{"formula": "Si2N2O", "sg": "Cmc21", "case": "interstitial Be, in the lowest form on its migration path", "xc": "HSE06", "remark": "a rival form or path lies close; not checked against measurements", "relaxation volume (charge +2, Fermi level at the valence band top) [Å³]": -3.0, "relaxation volume (charge +2, Fermi level at the conduction band bottom) [Å³]": 15.5}
{"formula": "4H-SiC", "sg": "P63mc", "case": "C on Si's site next to Si on C's site, in its lowest form at each charge", "xc": "r²SCAN", "remark": "not checked against measurements", "relaxation volume (charge 0) [Å³]": 4.9, "slope of the formation energy with tensile biaxial strain in the (001) plane (charge 0) [meV/%]": -123, "slope of the formation energy with tensile strain under uniaxial stress along [100] (charge 0, minimum over orientations) [meV/%]": -52, "slope of the formation energy with tensile strain under uniaxial stress along [100] (charge 0, maximum over orientations) [meV/%]": -45}
{"formula": "cubic diamond (carbon)", "case": "substitutional Be atom neighboring a substitutional Be atom, lowest formation energy configuration for each q", "xc": "HSE06", "relaxation volume (charge 0) [Å³]": 5.9, "slope of the formation energy with tensile biaxial strain in the (001) plane (charge 0) [meV/%]": -303, "slope of the formation energy with tensile strain under uniaxial stress along [110] (charge 0, minimum over orientations) [meV/%]": -230, "slope of the formation energy with tensile strain under uniaxial stress along [110] (charge 0, maximum over orientations) [meV/%]": -70}
{"formula": "monoclinic hafnium dioxide", "case": "Al dopant on a Hf site neighboring a Cu interstitial, lowest formation energy configuration for each q", "xc": "DD-r²SCAN", "remark": "not checked against measurements", "relaxation volume (charge 0) [Å³]": 1.1, "slope of the formation energy with tensile biaxial strain in the (001) plane (charge 0) [meV/%]": 92, "slope of the formation energy with tensile strain under uniaxial stress along [100] (charge 0) [meV/%]": 14}
{"formula": "w-aluminium nitride", "case": "Ca dopant on an Al site neighboring a Mg dopant on an Al site, lowest formation energy configuration for each q", "xc": "HSE06", "remark": "the spin is unsure; not checked against measurements", "relaxation volume (charge 0) [Å³]": 16.9, "slope of the formation energy with tensile biaxial strain in the (001) plane (charge 0) [meV/%]": -389, "slope of the formation energy with tensile strain under uniaxial stress along [100] (charge 0, minimum over orientations) [meV/%]": -142, "slope of the formation energy with tensile strain under uniaxial stress along [100] (charge 0, maximum over orientations) [meV/%]": -136}
{"formula": "zircon-type ZrSiO₄", "case": "P dopant on a Si site neighboring a Zr vacancy, lowest formation energy configuration for each q", "xc": "DD-r²SCAN", "remark": "not checked against measurements", "relaxation volume (charge -3, Fermi level at the valence band top) [Å³]": 7.9, "relaxation volume (charge -3, Fermi level at the conduction band bottom) [Å³]": -5.0, "slope of the formation energy with tensile biaxial strain in the (001) plane (charge -3, Fermi level at the valence band top) [meV/%]": -132, "slope of the formation energy with tensile strain under uniaxial stress along [100] (charge -3, Fermi level at the valence band top, minimum over orientations) [meV/%]": -84, "slope of the formation energy with tensile strain under uniaxial stress along [100] (charge -3, Fermi level at the valence band top, maximum over orientations) [meV/%]": -41}
{"formula": "alpha-quartz SiO2", "sg": "P3221", "case": "Au on Si's site, in its lowest form at each charge", "xc": "r²SCAN", "remark": "not checked against measurements", "relaxation volume (charge +1, Fermi level at the valence band top) [Å³]": 20.3, "relaxation volume (charge +1, Fermi level at the conduction band bottom) [Å³]": 35.2}
{"formula": "monoclinic zirconium oxide", "sg": "#14", "case": "Ca dopant on a Zr site neighboring a Nb dopant on a Zr site, lowest formation energy configuration for each q", "xc": "r²SCAN", "remark": "the pair may not be bound; not checked against measurements", "relaxation volume (charge -3, Fermi level at the valence band top) [Å³]": 11.8, "relaxation volume (charge -3, Fermi level at the conduction band bottom) [Å³]": 11.4}
{"formula": "alpha-aluminium oxide", "sg": "#167", "case": "C dopant on an O site neighboring a Ge dopant on an Al site, lowest formation energy configuration for each q", "xc": "DD-r²SCAN", "remark": "not checked against measurements", "relaxation volume (charge -1, Fermi level at the valence band top) [Å³]": 8.7, "relaxation volume (charge -1, Fermi level at the conduction band bottom) [Å³]": 0.7, "slope of the formation energy with tensile biaxial strain in the (001) plane (charge -1, Fermi level at the valence band top) [meV/%]": -346, "slope of the formation energy with tensile strain under uniaxial stress along [100] (charge -1, Fermi level at the valence band top, minimum over orientations) [meV/%]": -144, "slope of the formation energy with tensile strain under uniaxial stress along [100] (charge -1, Fermi level at the valence band top, maximum over orientations) [meV/%]": -106}
{"formula": "bixbyite indium sesquioxide", "case": "Zn dopant on an In site neighboring a Zr dopant on an In site, lowest formation energy configuration for each q", "xc": "DD-r²SCAN", "remark": "not checked against measurements", "relaxation volume (charge 0) [Å³]": -4.3, "slope of the formation energy with tensile biaxial strain in the (001) plane (charge 0, minimum over orientations) [meV/%]": 42, "slope of the formation energy with tensile biaxial strain in the (001) plane (charge 0, maximum over orientations) [meV/%]": 60, "slope of the formation energy with tensile strain under uniaxial stress along [110] (charge 0, minimum over orientations) [meV/%]": 12, "slope of the formation energy with tensile strain under uniaxial stress along [110] (charge 0, maximum over orientations) [meV/%]": 29}
{"formula": "beta-gallia", "sg": "#12", "case": "Fe dopant on a Ga site neighboring a H interstitial, lowest formation energy configuration for each q", "xc": "r²SCAN", "remark": "not checked against measurements", "relaxation volume (charge +1, Fermi level at the valence band top) [Å³]": 4.4, "relaxation volume (charge +1, Fermi level at the conduction band bottom) [Å³]": 11.6}
{"formula": "zinc-blende Si₀.₅Ge₀.₅", "case": "Nb dopant on a Si site, ordered alloy, lowest-energy configuration for each charge state", "xc": "HSE06", "remark": "not checked against measurements", "relaxation volume (charge +1, Fermi level at the valence band top) [Å³]": 1.4, "relaxation volume (charge +1, Fermi level at the conduction band bottom) [Å³]": -1.4, "slope of the formation energy with tensile biaxial strain in the (001) plane (charge +1, Fermi level at the valence band top) [meV/%]": -10, "slope of the formation energy with tensile strain under uniaxial stress along [110] (charge +1, Fermi level at the valence band top, minimum over orientations) [meV/%]": -58, "slope of the formation energy with tensile strain under uniaxial stress along [110] (charge +1, Fermi level at the valence band top, maximum over orientations) [meV/%]": 49}
{"formula": "hexagonal gallium(III) nitride", "case": "Fe dopant on a Ga site neighboring a Si dopant on a Ga site, lowest formation energy configuration for each q", "xc": "DD-r²SCAN", "remark": "not checked against measurements", "relaxation volume (charge 0) [Å³]": -2.5, "slope of the formation energy with tensile biaxial strain in the (001) plane (charge 0) [meV/%]": 36, "slope of the formation energy with tensile strain under uniaxial stress along [100] (charge 0, minimum over orientations) [meV/%]": -5, "slope of the formation energy with tensile strain under uniaxial stress along [100] (charge 0, maximum over orientations) [meV/%]": 26}
{"formula": "ZB gallium(III) arsenide", "case": "As on the Ga site neighboring a Te dopant on an As site, lowest formation energy configuration for each q", "xc": "HSE06", "relaxation volume (charge +1, Fermi level at the valence band top) [Å³]": 15.6, "relaxation volume (charge +1, Fermi level at the conduction band bottom) [Å³]": 34.4, "slope of the formation energy with tensile biaxial strain in the (001) plane (charge +1, Fermi level at the valence band top) [meV/%]": -81, "slope of the formation energy with tensile strain under uniaxial stress along [110] (charge +1, Fermi level at the valence band top, minimum over orientations) [meV/%]": -55, "slope of the formation energy with tensile strain under uniaxial stress along [110] (charge +1, Fermi level at the valence band top, maximum over orientations) [meV/%]": -24}
{"formula": "zinc-blende indium(III) phosphide", "case": "Fe dopant on an In site, lowest formation energy configuration for each q", "xc": "r²SCAN", "relaxation volume (charge -1, Fermi level at the valence band top) [Å³]": -13.9, "relaxation volume (charge -1, Fermi level at the conduction band bottom) [Å³]": -27.6, "slope of the formation energy with tensile biaxial strain in the (001) plane (charge -1, Fermi level at the valence band top) [meV/%]": 54, "slope of the formation energy with tensile strain under uniaxial stress along [110] (charge -1, Fermi level at the valence band top) [meV/%]": 27}
{"formula": "α-quartz germanium oxide", "sg": "#152", "case": "Hf dopant on a Ge site neighboring a N dopant on an O site, lowest formation energy configuration for each q", "xc": "DD-r²SCAN", "remark": "the pair may not be bound; not checked against measurements", "relaxation volume (charge -1, Fermi level at the valence band top) [Å³]": 19.6, "relaxation volume (charge -1, Fermi level at the conduction band bottom) [Å³]": 12.0, "slope of the formation energy with tensile biaxial strain in the (001) plane (charge -1, Fermi level at the valence band top) [meV/%]": -70, "slope of the formation energy with tensile strain under uniaxial stress along [100] (charge -1, Fermi level at the valence band top, minimum over orientations) [meV/%]": -57, "slope of the formation energy with tensile strain under uniaxial stress along [100] (charge -1, Fermi level at the valence band top, maximum over orientations) [meV/%]": 16}
{"formula": "cubic Sc2O3", "sg": "Ia-3", "case": "N on O's site next to Zr on Sc's site, in its lowest form at each charge", "xc": "HSE06", "remark": "not checked against measurements", "relaxation volume (charge -2, Fermi level at the valence band top) [Å³]": 9.8, "relaxation volume (charge -2, Fermi level at the conduction band bottom) [Å³]": 7.2, "slope of the formation energy with tensile biaxial strain in the (001) plane (charge -2, Fermi level at the valence band top, minimum over orientations) [meV/%]": -127, "slope of the formation energy with tensile biaxial strain in the (001) plane (charge -2, Fermi level at the valence band top, maximum over orientations) [meV/%]": -124, "slope of the formation energy with tensile strain under uniaxial stress along [110] (charge -2, Fermi level at the valence band top, minimum over orientations) [meV/%]": -82, "slope of the formation energy with tensile strain under uniaxial stress along [110] (charge -2, Fermi level at the valence band top, maximum over orientations) [meV/%]": -13}
{"formula": "Co", "sg": "Fm-3m", "case": "Ge on Co's site", "xc": "RPBE", "remark": "this method missed its lab check", "relaxation volume [Å³]": 2.2, "slope of the formation energy with tensile biaxial strain in the (111) plane [meV/%]": -37, "slope of the formation energy with tensile strain under uniaxial stress along [100] [meV/%]": -7}
{"formula": "cubic boron monoarsenide", "sg": "#216", "case": "Be dopant on a B site neighboring an As vacancy, lowest formation energy configuration for each q", "xc": "HSE06", "remark": "not checked against measurements", "relaxation volume (charge 0) [Å³]": -2.4, "slope of the formation energy with tensile biaxial strain in the (001) plane (charge 0) [meV/%]": 33, "slope of the formation energy with tensile strain under uniaxial stress along [110] (charge 0, minimum over orientations) [meV/%]": -9, "slope of the formation energy with tensile strain under uniaxial stress along [110] (charge 0, maximum over orientations) [meV/%]": 41}
{"formula": "ordered Hf₀.₅Zr₀.₅O₂", "sg": "#7", "case": "Al dopant on a Hf site neighboring a Ti dopant on a Hf site, ordered alloy, lowest-energy configuration for each charge state", "xc": "HSE06", "remark": "not checked against measurements", "relaxation volume (charge -2, Fermi level at the valence band top) [Å³]": -0.3, "relaxation volume (charge -2, Fermi level at the conduction band bottom) [Å³]": -3.8}
{"formula": "germanium-I", "case": "substitutional Al atom neighboring a Li interstitial, lowest formation energy configuration for each q", "xc": "r²SCAN", "relaxation volume (charge 0) [Å³]": 9.2, "slope of the formation energy with tensile biaxial strain in the (001) plane (charge 0) [meV/%]": -54, "slope of the formation energy with tensile strain under uniaxial stress along [110] (charge 0, minimum over orientations) [meV/%]": -31, "slope of the formation energy with tensile strain under uniaxial stress along [110] (charge 0, maximum over orientations) [meV/%]": -22}
{"formula": "A-lanthanum(III) oxide", "case": "Pd interstitial, in the most stable geometry along its diffusion pathway", "xc": "GGA-PBEsol", "remark": "a rival form or path lies close; not checked against measurements", "relaxation volume (charge 0) [Å³]": 25.5}
{"formula": "diamond cubic Si", "sg": "Fd-3m", "case": "In on Si's site next to Pt on Si's site, in its lowest form at each charge", "xc": "DD-r²SCAN", "relaxation volume (charge +1, Fermi level at the valence band top) [Å³]": 10.1, "relaxation volume (charge +1, Fermi level at the conduction band bottom) [Å³]": 7.4, "slope of the formation energy with tensile biaxial strain in the (001) plane (charge +1, Fermi level at the valence band top) [meV/%]": -79, "slope of the formation energy with tensile strain under uniaxial stress along [110] (charge +1, Fermi level at the valence band top, minimum over orientations) [meV/%]": -45, "slope of the formation energy with tensile strain under uniaxial stress along [110] (charge +1, Fermi level at the valence band top, maximum over orientations) [meV/%]": -29}
{"formula": "zinc-blende GaP", "sg": "F-43m", "case": "Zn on Ga's site next to a vacancy of P, in its lowest form at each charge", "xc": "HSE06", "remark": "not checked against measurements", "relaxation volume (charge 0) [Å³]": -8.1, "slope of the formation energy with tensile biaxial strain in the (001) plane (charge 0, minimum over orientations) [meV/%]": 28, "slope of the formation energy with tensile biaxial strain in the (001) plane (charge 0, maximum over orientations) [meV/%]": 95, "slope of the formation energy with tensile strain under uniaxial stress along [110] (charge 0, minimum over orientations) [meV/%]": 3, "slope of the formation energy with tensile strain under uniaxial stress along [110] (charge 0, maximum over orientations) [meV/%]": 90}
{"formula": "Al₃Y", "sg": "#194", "case": "O interstitial neighboring an Y vacancy", "xc": "r²SCAN", "relaxation volume (288-site supercell) [Å³]": -8.8, "distance from the defect atom to the nearest Al atom [Å]": 1.88, "distance from the O defect atom to the center of the vacant site [Å]": 2.32, "Bader charge of the O defect atom [e]": -1.85}
{"formula": "rhombohedral LaAlO3", "sg": "R-3c", "case": "Mg on Al's site next to Si on Al's site, in its lowest form at each charge", "xc": "HSEsol", "remark": "rough, as the host's stress is far from linear; not checked against measurements", "relaxation volume (charge +2, Fermi level at the valence band top) [Å³]": 3.9, "relaxation volume (charge +2, Fermi level at the conduction band bottom) [Å³]": 0.4}
{"formula": "rock-salt magnesia", "case": "Re dopant on a Mg site, lowest formation energy configuration for each q", "xc": "HSE06", "remark": "not checked against measurements", "relaxation volume (charge +2, Fermi level at the valence band top) [Å³]": 5.9, "relaxation volume (charge +2, Fermi level at the conduction band bottom) [Å³]": 26.6}
{"formula": "cubic yttrium(III) oxide", "sg": "#206", "case": "vanadium dopant on an Y site, lowest formation energy configuration for each q", "xc": "DD-r²SCAN", "remark": "not checked against measurements", "relaxation volume (charge 0) [Å³]": -12.3}
{"formula": "bcc tantalum metal", "case": "substitutional Re atom neighboring a Ta vacancy, in the most stable geometry along its diffusion pathway", "xc": "RPBE", "remark": "the same calculation in PBEsol missed its lab check", "relaxation volume [Å³]": -12.5}
{"formula": "hafnium orthosilicate (HfSiO₄)", "sg": "#141", "case": "Ti dopant on a Hf site neighboring an O vacancy, lowest formation energy configuration for each q", "xc": "r²SCAN", "remark": "not checked against measurements", "relaxation volume (charge +2, Fermi level at the valence band top) [Å³]": -3.0, "relaxation volume (charge +2, Fermi level at the conduction band bottom) [Å³]": 4.9, "slope of the formation energy with tensile biaxial strain in the (001) plane (charge +2, Fermi level at the valence band top) [meV/%]": 49, "slope of the formation energy with tensile strain under uniaxial stress along [100] (charge +2, Fermi level at the valence band top, minimum over orientations) [meV/%]": -81, "slope of the formation energy with tensile strain under uniaxial stress along [100] (charge +2, Fermi level at the valence band top, maximum over orientations) [meV/%]": 127}
{"formula": "CuAu-I ordered InGaAs2", "sg": "P-4m2", "case": "S on As's site next to a vacancy of In, an ordered alloy, in its lowest form at each charge", "xc": "HSE06", "remark": "not checked against measurements", "relaxation volume (charge -2, Fermi level at the valence band top) [Å³]": -27.0, "relaxation volume (charge -2, Fermi level at the conduction band bottom) [Å³]": -60.2, "slope of the formation energy with tensile biaxial strain in the (001) plane (charge -2, Fermi level at the valence band top) [meV/%]": 213, "slope of the formation energy with tensile strain under uniaxial stress along [100] of the tetragonal cell (charge -2, Fermi level at the valence band top, minimum over orientations) [meV/%]": 100, "slope of the formation energy with tensile strain under uniaxial stress along [100] of the tetragonal cell (charge -2, Fermi level at the valence band top, maximum over orientations) [meV/%]": 108}
{"formula": "beta-trisilicon tetranitride", "case": "Hf dopant on a Si site neighboring Si on the N site, lowest formation energy configuration for each q", "xc": "DD-r²SCAN", "remark": "not checked against measurements", "relaxation volume (charge 0) [Å³]": 14.3}